{"compound": "Ga11Mn4", "space_group": "P-1", "method": "r²SCAN", "elastic stiffness constant C45 [GPa]": -3.1, "elastic stiffness constant C46 [GPa]": -0.2, "elastic stiffness constant C56 [GPa]": 0.9}
{"compound": "W2Ti3O12", "space_group": "Pbcn", "method": "r²SCAN", "elastic stiffness constant C44 [GPa]": 39.8, "elastic stiffness constant C55 [GPa]": 25.3, "elastic stiffness constant C66 [GPa]": 27.1}
{"compound": "ordered Hf0.5Ti0.5VGe", "space_group": "I4mm", "method": "r²SCAN", "elastic stiffness constant C11 [GPa]": 185, "elastic stiffness constant C12 [GPa]": 140, "elastic stiffness constant C13 [GPa]": 79.5, "elastic stiffness constant C33 [GPa]": 312, "elastic stiffness constant C44 [GPa]": 92.0, "elastic stiffness constant C66 [GPa]": 154}
{"compound": "V3Pb2O9", "space_group": "P1", "method": "r2SCAN+U", "elastic stiffness constant C11 [GPa]": 117, "elastic stiffness constant C12 [GPa]": 30.3, "elastic stiffness constant C13 [GPa]": 48.4, "elastic stiffness constant C22 [GPa]": 82.9, "elastic stiffness constant C23 [GPa]": 33.6, "elastic stiffness constant C33 [GPa]": 163}
{"compound": "CuHg2InSe4", "space_group": "Cm", "method": "r2SCAN+rVV10", "elastic stiffness constant C46 [GPa]": 0.2}
{"compound": "La6AsTe3S2", "space_group": "C2/m", "method": "r2SCAN+rVV10", "elastic stiffness constant C44 [GPa]": 56.1, "elastic stiffness constant C55 [GPa]": 55.9, "elastic stiffness constant C66 [GPa]": 39.4, "elastic stiffness constant C15 [GPa]": -25.0, "elastic stiffness constant C25 [GPa]": 25.0, "elastic stiffness constant C35 [GPa]": 0.0}
{"compound": "Al3PdCa3Si2", "space_group": "P-62m", "method": "r²SCAN", "elastic stiffness constant C11 [GPa]": 133, "elastic stiffness constant C12 [GPa]": 37.9, "elastic stiffness constant C13 [GPa]": 45.7, "elastic stiffness constant C33 [GPa]": 148, "elastic stiffness constant C44 [GPa]": 69.8}
{"compound": "FeTe6O13", "space_group": "P-1", "method": "r2SCAN+U", "elastic stiffness constant C45 [GPa]": -0.5, "elastic stiffness constant C46 [GPa]": 2.6, "elastic stiffness constant C56 [GPa]": 9.8}